First-principles data

non-crystalline Ga-Zn oxide of metal composition Ga:Zn = 2:1, Ga atom (bonded to 4 O; to 5 O without the defect; 3.48 Å from the defect) at an O vacancy holding two H (charge +2; as one H on metal and a hydroxyl; the missing O was bonded to 2 Ga and 2 Zn; nearest metals Ga at 1.7 Å, Ga at 2.3 Å, Zn at 2.4 Å, Zn at 2.5 Å and Ga at 3.5 Å) | DFT-r2SCAN (remark: not checked against measurements; a learned potential made the glass; without the cell's charged background, about 0.2 eV higher per unit of positive charge; with the core hole its sign may differ) | initial-state Ga 1s binding-energy shift (relative to its element's mean in the defect-free film) 0.42 eV | initial-state Ga 1s binding-energy shift (relative to the same atom without the defect) 0.34 eV
amorphous multicomponent oxide with In, Ga and Zn cations in a mole ratio of 1:4:1, Ga atom (with a share of the trapped electrons; neighbours O at 1.93, 1.97, 2.05 and 2.09 Å; nearest metal Ga at 2.54 Å; 1.73 Å from the defect) at an O vacancy (charge 0; the missing O was bonded to 2 Ga; nearest metals Ga at 1.7 Å, Ga at 1.7 Å, Zn at 2.7 Å, Ga at 2.9 Å and Zn at 3.1 Å) | DFT-r2SCAN (remark: not checked against measurements; a learned potential made the glass; with the core hole its sign may differ) | initial-state Ga 1s binding-energy shift (relative to its element's mean in the defect-free film) 0.09 eV | initial-state Ga 1s binding-energy shift (relative to the same atom without the defect) 0.22 eV
non-crystalline In-Ga oxide of metal composition In:Ga = 1:5, Ga atom (bonded to 4 O; 3.29 Å from the defect) at an O vacancy holding one H (charge -1; as H on metal; the missing O was bonded to 1 In and 2 Ga; nearest metals Ga at 1.4 Å, Ga at 1.6 Å, In at 2.4 Å, Ga at 2.8 Å and Ga at 3.4 Å) | DFT-r2SCAN (remark: not checked against measurements; a learned potential made the glass; metals trap two of the electrons, and in HSE06 such forms are almost never as stable as charge +1; without the cell's charged background, about 0.2 eV higher per unit of positive charge; with the core hole its sign may differ) | initial-state Ga 1s binding-energy shift (relative to its element's mean in the defect-free film) -0.86 eV | initial-state Ga 1s binding-energy shift (relative to the same atom without the defect) -0.14 eV
amorphous Ga-Zn oxide (Ga:Zn = 5:1), Ga atom (bonded to 4 O; 3.21 Å from the defect) at interstitial H (charge -1; as H on metal; nearest metals Zn at 1.6 Å, Ga at 1.8 Å, Ga at 2.7 Å, Ga at 2.8 Å and Ga at 2.8 Å) | DFT-r2SCAN (remark: not checked against measurements; a learned potential made the glass; usually not the lowest form at this charge; without the cell's charged background, about 0.2 eV higher per unit of positive charge; with the core hole its sign may differ) | initial-state Ga 1s binding-energy shift (relative to its element's mean in the defect-free film) 0.12 eV | initial-state Ga 1s binding-energy shift (relative to the same atom without the defect) -0.01 eV